Computed values

Task: estimate the HSE06 result for Rb<sub>2</sub>NiBr<sub>6</sub> [P2/m, monoclinic].
Answer: calculated bandgap energy 2.60 eV

Task: estimate the PBEsol+U+V (U and V by linear response) result for NbTeI<sub>3</sub> [P2/c, monoclinic] (element: Nb).
Answer: highest PBEsol+U+V on-site magnetic moment 0.00 μB

Task: estimate the r2SCAN+rVV10 result for Rb<sub>2</sub>CoS<sub>2</sub> [Ibam, orthorhombic].
Answer: ΔH<sub>f</sub> -1.04 eV atom⁻¹

Task: estimate the HSE06 result for Ti<sub>5</sub>Sn<sub>2</sub>S<sub>12</sub> [P2/m, monoclinic].
Answer: calculated direct gap E<sub>g</sub>^dir 0.87 eV

Q: What does r²SCAN give for AgClF<sub>4</sub> [I4/mcm, tetragonal]?
A: The theoretical density is 4.26 g/cc, the energy above the convex hull of competing phases is 104 meV atom⁻¹ and the cohesive energy E<sub>c</sub> is 2.14 eV atom⁻¹.

Q: What does r²SCAN give for Er<sub>3</sub>Ni<sub>2</sub>Al<sub>2</sub>Si<sub>2</sub> [Amm2, orthorhombic]?
A: The ΔH<sub>f</sub> is -0.77 eV atom⁻¹.

Task: estimate the r2SCANh result for SrCuTeF [P4/nmm, tetragonal].
Answer: calculated bandgap energy 2.51 eV

Q: What does r²SCAN give for KSrP [P6<sub>3</sub>/mmc, hexagonal]?
A: The ΔH<sub>f</sub> is -0.63 eV atom⁻¹.